We ran RPBE on rescaled r²SCAN geometries on cleavage on the (100) plane of TiSi2 (space group Cmcm) (C49 structure, axes a < c < b, a cut that shares one atomic plane's atoms between the two sides, with 1 Ti and 1 Si per cell outermost on one side and 1 Ti and 3 Si per cell on the other) (remark: not checked against measurements) and found that its relaxed work of separation (both faces together, in the 1×1 cell) is 3.53 J/m².
We ran PBEsol on diffusion of the pair of substitutional Co and a vacancy on Ru sites in bulk CsCl-type RuAl (remark: not checked against measurements) and found that its migration barrier is 2.26 eV.
When F-precovered Rh(111) (11.9 F per nm²) with adsorbed N2H4 (slab cell with a surface area of 1.01 nm²) is calculated with rev-vdW-DF2 (remark: this method missed its lab check on clean surfaces), the adsorption energy (negative if bound) is -3.26 eV and the change in adsorption energy from the clean surface (positive if weaker) is -1.69 eV.
We ran DD-PBE0 on HSE06 geometries on the Ga_As-v_As complex in cubic GaAs (charge 0, spin 1/2, about C1 symmetry, nucleus: Ga with 4 Ga at 2.41 to 2.58 Å, part of the defect and with the most spin) and found that its net spin on the atom (in its Voronoi cell) is 0.215 electrons.
We ran r²SCAN on HSE06 geometries on the Ga_Hf-v_O complex in ordered Hf0.5Zr0.5O2 (space group Pc, No. 7) (polar orthorhombic phase, Hf and Zr in alternate (001) planes, charge 0, spin 1/2, on the O site with 2 Hf and 1 Zr at a mean 2.11 Å, about C1 symmetry, nucleus: O with 1 Ga at 2.06 Å, 2 Zr at 2.14 to 2.28 Å and 1 Hf at 2.21 Å, 2.06 Å from the atom with the most spin) (remark: this charge is never the stable one; in a test radical the isotropic part was over 25% off the all-electron value) and found that its isotropic ¹⁷O hyperfine coupling a is -46.1 MHz and its axial ¹⁷O hyperfine coupling b (A∥ = a + 2b) is -6.44 MHz.
We ran PBEsol ΔSCF on r²SCAN+rVV10 geometries on a surface Ru atom (bonded to 2 H and 9 Ru; level with the adsorbate-free surface's top heavy atom; one of 3 alike) beside reacted Mo(NtBu)2(NMe2)2 (turned into C12H31MoN4 (with H from the slab, with no bond to the surface)) on Ru(0001), with a full layer of H in fcc hollows (coverage 0.63 per nm²) (remark: its lab check passed, but had no case like this; other products may be lower) and found that its core-level Ru 3d5/2 binding energy (from the Fermi level, calibrated to one measured line) is 279.72 eV and its core-level Ru 3d5/2 binding-energy shift (relative to the substrate's own line) is -0.28 eV.
We ran HSE06 ΔSCF on HSE06+D3(BJ) geometries on an S atom (bonded to 3 Mo at 2.35 to 2.36 Å; 3.1 Å from the defect's centre; 1.6 Å into the monolayer MoS2 from the other interface) at an S vacancy (charge +1; spin moment 1 μB; 1.5 Å into the monolayer MoS2 from the interface) in a stack of monolayer MoS2 capped with amorphous HfO2 (remark: atoms' shifts narrowly missed their lab check; one small model of the interface; the mean of any spin-split line; includes a move of the unpaired electrons, which photoemission may not show) and found that its core-level S 2p binding-energy shift (relative to the mean line inside the monolayer MoS2 without the defect) is 0.16 eV.
When P diffusion along the Rh(111)/N-terminated WC-type TaN(0001) coincidence interface (16:13 coincidence cell, rotation angle 13.9°, TaN strained by 1.5% and 1.5%) is calculated with RPBE (remark: the same calculation in r2SCAN missed its lab check; an idealized interface), the energy of the substitutional P above the most stable state of P there is 0.03 eV and the energy of the pair of substitutional P and a vacancy on Rh sites above the most stable state of P there is 0.00 eV.
We ran r²SCAN+rVV10 on polar orthorhombic (Pca2_1) Hf0.5Zr0.5O2, La on 3.12% of cation sites, Gd on 3.12% of cation sites, compensating O vacancies on 1.56% of O sites (zero stress, single Hf15Zr15LaGdO63 SQS, lowest-energy unconstrained switching path found, 32 f.u. reversed) (remark: not checked against measurements) and found that its switching barrier is 40.3 meV per formula unit.
We ran r2SCAN on substitutional Tl on the Si site at the 30° Shockley partial dislocation in Si (space group Fd-3m, No. 227) (Burgers vector 1/6⟨112⟩, line along ⟨110⟩, glide plane (111), core structure: glide set, with its core atoms paired along the line, one defect per 15.4 Å of line) (remark: this method missed its lab check) and found that its binding energy to the dislocation (positive if they attract, charge -1) is 0.52 eV, its binding energy to the dislocation (positive if they attract, charge +1) is 0.89 eV and its binding energy to the dislocation (positive if they attract, charge 0) is 0.74 eV.
When Si/Ce co-doped tetragonal HfO2 (P42/nmc) with 3.12% Si and 3.12% Ce on the cation sites (stress-free, Hf30SiCeO64 SQS supercell, one configuration) is calculated with HSE06 on r²SCAN+rVV10 geometries (remark: the same calculation in r2SCAN+rVV10 missed its lab check; the tetragonal cell is distorted, and is tetragonal only on average), the energy relative to the polar Pca21 phase is 0.7 meV per formula unit.
When an Co atom dissolved interstitially in amorphous Nb2O5 (net charge +1, Fermi energy at midgap, cell average over ground-state sites) is calculated with r²SCAN+rVV10 on r²SCAN geometries (remark: not checked against measurements; a learned potential made the glass; an electronic state is unsure), the solution energy (against bulk Co) is -0.66 eV and the solution energy (against a free Co atom) is -5.55 eV.
When the Lu_Hf-Li_i complex in baddeleyite-type HfO2 (most stable configuration of each charge state) is calculated with DD-r²SCAN (remark: not checked against measurements), the lowest principal value of the elastic dipole (positive if it expands the crystal) (charge 0) is 4.0 eV, the middle principal value of the elastic dipole (positive if it expands the crystal) (charge 0) is 8.6 eV and the highest principal value of the elastic dipole (positive if it expands the crystal) (charge 0) is 13.9 eV.
We ran ωB97M-V//r²SCAN+rVV10 on the ligand transfer F* + TiCl4 → Cl* + TiFCl3, which hands Cl to a top Zr atom (originally bonded to 5 F and 3 O; already with 2 Cl in place of as many F) on ZrO2(-111) (monoclinic, fluorinated surface, 18.0 F/nm²) (1.33 nm² slab cell) (remark: r2SCAN+rVV10 missed its lab check on barriers; a ligand has nearly transferred in the adsorbed state; a lower path may exist; other bonds change too; the products lie above the transition state; the saddle covers only part of the step; the starting surface has a lower form; the surface is metastable, as it has a lower form) and found that its activation barrier (from the adsorbed state) is 0.17 eV.
We ran r²SCAN ΔSCF on r²SCAN+rVV10 geometries on an N atom (in C4H13N2Si; bonded to 2 C and Si, and to Ti of the surface) of the adsorbed product of the step SiH(NMe2)3 → SiH(NMe2)2* + NMe2* on clean TiN(100) surface (0.86 nm⁻² coverage) (remark: not checked against measurements; the program warned about the relaxation's electronic state; the product may have lower forms; the hole is probably overscreened in this small cell) and found that its core-level N 1s binding-energy shift (relative to N bonded to 2 C and Si in gaseous SiH(NMe2)3, after adding the adsorbate-free surface's work function) is -1.70 eV and its final-state (screening) part of the N 1s shift (relative to N bonded to 2 C and Si in gaseous SiH(NMe2)3, after adding the adsorbate-free surface's work function) is -2.17 eV.
We ran r2SCAN on an O atom (bonded to 3 Ga; 3.01 Å from the defect) at interstitial H (charge +1; as a hydroxyl; nearest metals Ga at 2.4 Å, Ga at 2.4 Å, Ga at 2.4 Å, Ga at 2.5 Å and Ga at 2.9 Å) in amorphous Ga-Zn oxide (Ga:Zn = 5:1) (remark: such values missed their lab check; a learned potential made the glass) and found that its quadrupole coupling C_Q of ¹⁷O is 5.58 MHz and its field-gradient asymmetry η is 0.57.
We ran r²SCAN+rVV10 on HfO2:Sc (Pca2₁, 6.25% cation-site substitution, 1.56% of O sites vacant for charge balance) (uniform switching with polar-spacer interchange, (001) film, ε_biax = 0%, one quasirandom Hf30Sc2O63 cell) (remark: this method missed its lab check; real films switch at far lower fields) and found that its intrinsic coercive field from the path's steepest slope (forward) is 15.7 MV/cm and its intrinsic coercive field from the path's steepest slope (backward) is 13.6 MV/cm.
We ran binary-encounter-Bethe (BEB) theory on G0W0 levels//ωB97X-D3(BJ) on gaseous MoOCl(NMe2) (name: chloro(dimethylamido)oxomolybdenum) (remark: not checked against measurements; a ground state's spin is unsure) and found that its electron-impact ionization rate coefficient (Maxwellian electrons, kT = 2 eV) is 5.9e-16 m³/s, its electron-impact ionization rate coefficient (Maxwellian electrons, kT = 3 eV) is 4.3e-15 m³/s, its electron-impact ionization rate coefficient (Maxwellian electrons, kT = 5 eV) is 2.6e-14 m³/s and its electron-impact ionization rate coefficient (Maxwellian electrons, kT = 10 eV) is 1.3e-13 m³/s.
We ran PBEsol on HSE06 geometries on Ru_Ti in tetragonal SrTiO3 (space group I4/mcm, No. 140) (charge -1, spin 1/2, about C4h symmetry) (remark: some of the distortion may be the host's own) and found that its net spin on all the O atoms is 0.31 electrons, its net spin on all the Ru atoms is 0.69 electrons, its net spin on all the Sr atoms is 0.00 electrons and its net spin on all the Ti atoms is 0.00 electrons.
When Ca on Ga's site next to Si on Ga's site in β-Ga2O3 (space group C2/m) (charge +1, spin 1/2, on the Ga site with 4 O at a mean 1.84 Å and the Ga site with 6 O at a mean 2.00 Å, about C1 symmetry, nucleus: O with 3 Ga at 1.84 to 1.96 Å, 2.84 Å from the atom with the most spin) is calculated with HSE06, the isotropic ¹⁷O hyperfine coupling a is -9.29 MHz, the axial ¹⁷O hyperfine coupling b (A∥ = a + 2b) is -8.02 MHz, the quadrupole coupling eQVzz/h of ¹⁷O is 4.51 MHz, the field-gradient asymmetry η is 0.47, the net spin on the atom (in its Voronoi cell) is 0.044 electrons and the net s spin on the atom (in its PAW sphere) is 0.002 electrons.
When the oxidation of the Si-Si bond in the silicon cluster model SiF3-SiH(SiH3)2 by H2O2 in aqueous solution (microsolvated by 3 additional H2O, c(etchant) = 1 mol/L, oxidation in multiple steps) is calculated with ωB97M-V/C-PCM//B3LYP-D4 (remark: this method missed its lab check; the change with temperature is unreliable), the log10 of the Eyring rate per bond in s⁻¹ (80 °C, 1 mol/L of etchant) is 0.7.
When CH3OH* dissociation to CH3O* + H* at the (100) surface of iridium is calculated with rev-vdW-DF2 (remark: this method missed its lab check), the activation barrier from the adsorbed reactant is 0.49 eV and the energy of the transition state relative to the gas-phase reactant is -0.26 eV.
When substitutional W on the Rh site at the Σ3 (111)[1-10] symmetric tilt grain boundary of CsCl-type RhAl (A = 0.61 nm² per solute) is calculated with PBEsol (remark: not checked against measurements; the fracture surfaces are metastable), the Rice-Wang change in the work of separation per solute atom (negative if embrittling) (solute left where the cleavage finds it) is 1.16 eV.
When an O atom (bonded to O, and to Ge of the surface; one of 2 alike) of intact adsorbed O2 on adsorbate-free Ge(100) with buckled Ge-Ge dimers in a p(2×2) arrangement (0.78 nm⁻² coverage) is calculated with r²SCAN ΔSCF on r²SCAN+rVV10 geometries (remark: at best metastable, as a reacted form is lower; less sure, as electrons probably drifted into a level that the hole pulls down), the core-level O 1s binding energy (from the vacuum level of the adsorbate-free surface, calibrated to one measured line) is 535.71 eV.